Computed values

Al(CH₃)₂Cl* + TiCl₄* ⟶ Al(CH₃)₂Cl₂* + TiCl₃* step at the Al-terminated γ-TiAl (110) slab
functional: optB88-vdW//rev-vdW-DF2
remark: the same calculation in rev-vdW-DF2 missed its lab check; only an estimate, as no saddle converged
activation barrier from reactants adsorbed at infinite separation: 0.85 eV

ALD surface step NH₃* + Cl* → NH₂* + HCl* on Mo(110) with 5.3 nm⁻² of preadsorbed Cl, slab area 1.12 × 10⁻¹⁴ cm² per cell
functional: rev-vdW-DF2
remark: this method missed its lab check on clean surfaces' barriers; the layer rearranges into a higher form than its reference, and a lower one may exist; a lower minimum lies just before the saddle
activation barrier from reactants adsorbed at infinite separation: 1.57 eV

elementary step RhF₆* + Al* → RhF₅* + AlF* on Rh(111)
functional: rev-vdW-DF2
remark: this method missed its lab check; the barrier may be too low, as DFT didn't follow the whole path; a lower minimum lies just before the saddle
activation barrier from reactants adsorbed at infinite separation: 0.16 eV

reaction Ru(CH3)Cp(CO)2* + O* → Ru(CH2)Cp(CO)2* + OH* on Ru(0001)
functional: rev-vdW-DF2
remark: this method missed its lab check
activation barrier from reactants adsorbed at infinite separation: 1.33 eV

the reaction Ta(CH3)3Cl2* + SiH3* → Ta(CH3)3Cl* + SiH3Cl* on Si-terminated TaSi2(10-12)
functional: optB88-vdW//rev-vdW-DF2
remark: the same calculation in rev-vdW-DF2 missed its lab check; further bonds break past the saddle
activation barrier from reactants adsorbed at infinite separation: 1.38 eV

H₂O* + O* → 2 OH* on the Si-terminated Mo₃Si(110) surface
functional: rev-vdW-DF2
remark: this method missed its lab check; a lower minimum lies just before the saddle; the top lies below the separated reactants or products
activation barrier from reactants adsorbed at infinite separation: -0.20 eV

reaction Ni(tmeda)Cl2* + Si* → Ni(tmeda)Cl* + SiCl* on Ni/Si-terminated NiSi(111), tmeda: tetramethylethylenediamine
functional: optB88-vdW//rev-vdW-DF2
remark: the same calculation in rev-vdW-DF2 missed its lab check; the surface itself rearranges; a much lower path may exist; only an estimate, as no saddle converged; further bonds break past the saddle
activation barrier from reactants adsorbed at infinite separation: 1.47 eV

elementary step W(CH₃)₂* + O* → W(CH₂)(CH₃)* + OH* on W(110)
functional: rev-vdW-DF2
remark: this method missed its lab check
activation barrier from reactants adsorbed at infinite separation: 1.35 eV

MoH₂* + H* → MoH* + H₂* on the Si-terminated (101̄1) surface of hexagonal MoSi₂
functional: optB88-vdW//rev-vdW-DF2
remark: the same calculation in rev-vdW-DF2 missed its lab check; the surface itself rearranges; an adsorbed atom has sunk below the surface; the saddle is only one stage's, and another may be higher; DFT didn't follow the whole path
activation barrier from reactants adsorbed at infinite separation: 0.83 eV

elementary step CH₂CH* + O* → C₂H₂* + OH* on Ir(111)
functional: RPBE//rev-vdW-DF2
activation barrier from reactants adsorbed at infinite separation: 1.30 eV

elementary reaction NH₂* + O* → NH* + OH* on ε-TaN(101̄1) with N termination
functional: r2SCAN+rVV10//rev-vdW-DF2
remark: the same calculation in rev-vdW-DF2 missed its lab check; the barrier may be too low, as DFT didn't follow the whole path; a much lower path may exist
activation barrier from reactants adsorbed at infinite separation: 1.39 eV

*TaI₅ + *AlH₃ → *AlH₃I + *TaI₄ on Al-terminated Al₃Ta(110)
functional: r2SCAN+rVV10//rev-vdW-DF2
remark: the same calculation in rev-vdW-DF2 missed its lab check; further bonds break past the saddle
activation barrier from reactants adsorbed at infinite separation: 0.53 eV

the reaction Mo(N(CH3)2)* + H* → Mo* + HN(CH3)2* on Mo/N-terminated β-Mo2N(001)
functional: rev-vdW-DF2
remark: this method missed its lab check; the saddle is only one stage's, and another may be higher; DFT didn't follow the whole path
activation barrier from reactants adsorbed at infinite separation: 1.29 eV

AlCl₂* + CuI* → AlCl₂I* + Cu* step on the (001) surface of θ-CuAl₂ with Al termination
functional: r2SCAN+rVV10//rev-vdW-DF2
remark: the same calculation in rev-vdW-DF2 missed its lab check; the saddle is only one stage's, and another may be higher; DFT didn't follow the whole path
activation barrier from reactants adsorbed at infinite separation: 0.68 eV

elementary step Si₂H₆* + Br* → SiH₃SiH₂* + HBr* on C49-phase TiSi₂(021) with Si termination (axis order a < c < b)
functional: rev-vdW-DF2
remark: this method missed its lab check; probably too high; only an estimate, as no saddle converged
activation barrier from reactants adsorbed at infinite separation: 0.59 eV

conversion of adsorbed H₂O and adsorbed chlorine into adsorbed HCl and adsorbed OH on Co/Si-terminated CoSi(100)
functional: rev-vdW-DF2
remark: this method missed its lab check; only an estimate, as no saddle converged; the top lies below the separated reactants or products
activation barrier from reactants adsorbed at infinite separation: 0.51 eV

elementary step CH₃N(C)CH₂C* + O* → CH₃N(C)CHC* + OH* on Ni(111)
functional: RPBE//rev-vdW-DF2
activation barrier from reactants adsorbed at infinite separation: 1.22 eV

reaction TiCl* + H* → Ti* + HCl* on Al-terminated Al₃Ti(110)
functional: rev-vdW-DF2
remark: this method missed its lab check; a lower minimum lies just before the saddle
activation barrier from reactants adsorbed at infinite separation: 2.25 eV

reaction Co(tmeda)Cl2* + H* → Co(tmeda)Cl* + HCl* on Al/Co-terminated CoAl(110), tmeda: tetramethylethylenediamine
functional: RPBE//rev-vdW-DF2
remark: may include the slab's own magnetism; only an estimate, as no saddle converged
activation barrier from reactants adsorbed at infinite separation: 1.30 eV

reaction Co(iPr-amd)2* + O* → Co(CH3CH(CH2)NC(CH3)NCH(CH3)CH3)(iPr-amd)* + OH* on Co(0001), iPr-amd: N,N'-diisopropylacetamidinate
functional: RPBE//rev-vdW-DF2
remark: the barrier may be far too high, as the path may not begin at the reactant's lowest pose
activation barrier from reactants adsorbed at infinite separation: 2.66 eV

conversion of adsorbed TiBr₂ and adsorbed hydrogen into adsorbed TiBr and adsorbed HBr on N/Ti-terminated TiN(100)
functional: RPBE//rev-vdW-DF2
remark: freeing the products takes more than this barrier; probably too high; only an estimate, as no saddle converged; a reactant or product has no intact minimum
activation barrier from reactants adsorbed at infinite separation: 2.32 eV

reaction Ni(EtCp)* + H* → Ni* + EtCpH* on Al/Ni-terminated NiAl(110), EtCpH: 1-ethylcyclopentadiene
functional: optB88-vdW//rev-vdW-DF2
remark: the same calculation in rev-vdW-DF2 missed its lab check; only an estimate, as no saddle converged
activation barrier from reactants adsorbed at infinite separation: 2.03 eV

surface step AlBr* + H* → Al* + HBr* on the Al/Sc-terminated Al₃Sc(111) surface
functional: RPBE//rev-vdW-DF2
remark: only an estimate, as no saddle converged; the top lies below the separated reactants or products
activation barrier from reactants adsorbed at infinite separation: 1.83 eV

reaction CuCl* + BH2* → Cu* + BH2Cl* on Cu(111)
functional: optB88-vdW//rev-vdW-DF2
remark: the same calculation in rev-vdW-DF2 missed its lab check; the saddle is only one stage's, and another may be higher; DFT didn't follow the whole path
activation barrier from reactants adsorbed at infinite separation: 0.10 eV